Q: What does DFT-PBEsol give for In1 N4 Sc1 Y2 (P4/mmm) (-1.5% biaxial strain in the (001) plane)?
A: The wavenumber of the lowest-lying optical phonon at the Brillouin zone centre (negative if imaginary) is -219.3 cm^-1.

Experimentally, unstrained BaWO4 (tetragonal, I41/a) has a refractive index of 1.84 (at 1064 nm).
Q: What does DFT-r2SCAN give for scheelite-type BaWO4 (-2% biaxial strain in the (001) plane)?
A: The wavenumber of the lowest-lying optical phonon at the Brillouin zone centre (negative if imaginary) is 58.20 cm^-1, the ⟨ε_∞⟩ is 3.299, the direction-averaged n(0) is 1.816 and the signed birefringence (n_ε − n_ω) is 0.001.

Task: estimate the DFT-PBEsol result for As1 Ba1 Ni2 Sb1 (I4mm).
Answer: wavenumber of the lowest-lying optical phonon at the Brillouin zone centre (negative if imaginary) -58.26 cm^-1

Task: estimate the r²SCAN+D3(BJ) result for Ga1 Mg2 N4 P1 (Pmn2_1) (-1.6% biaxial strain in the (001) plane).
Answer: wavenumber of the lowest-lying optical phonon at the Brillouin zone centre (negative if imaginary) 155.7 cm^-1, ⟨ε_∞⟩ 4.299 and direction-averaged n(0) 2.073

Task: estimate the DFT-r2SCAN result for LiAgGa2S4 (I-42m).
Answer: wavenumber of the lowest-lying optical phonon at the Brillouin zone centre (negative if imaginary) 60.37 cm^-1, ⟨ε_∞⟩ 5.333 and direction-averaged n(0) 2.309

Q: What does DFT-r2SCAN give for Al3 Ga2 P3 Sb2 (R3m) (on the lattice of Ga2Al3P3As2)?
A: The wavenumber of the lowest-lying optical phonon at the Brillouin zone centre (negative if imaginary) is 30.79 cm^-1.

Task: estimate the DFT-PBEsol result for Au1 Cu1 Rb2 Se2 (C2/m).
Answer: wavenumber of the lowest-lying optical phonon at the Brillouin zone centre (negative if imaginary) 24.41 cm^-1, ⟨ε_∞⟩ 5.129 and direction-averaged n(0) 2.265

Task: estimate the DFT-PBEsol result for B2 Cr1 Mo1 (Amm2).
Answer: wavenumber of the lowest-lying optical phonon at the Brillouin zone centre (negative if imaginary) 243.5 cm^-1